First-principles data

dissociation of adsorbed HCO into CH* and O* on Si-terminated CoSi2(111); rev-vdW-DF2; d_TS(C-O), breaking bond 1.96 Å; modulus of the imaginary harmonic frequency of the transition structure on a rigid slab 328 cm-1; net adsorbate charge at the transition state from Bader analysis -1.90 e; zero-point energy correction to the forward activation energy -0.06 eV
PF2 adsorbed on Co/Si-terminated CoSi(100); rev-vdW-DF2; closest P(ads)–Co(surf) contact 2.07 Å; closest P(ads)–Si(surf) contact 2.25 Å; r(F–P) within the adsorbate 1.60 Å